Calculations on a neutral O vacancy in Ba2OS (R-3m) (28-atom cell, from the pure elements) with SevenNet-0 (machine-learned potential) yield a formation enthalpy of 4.76 eV.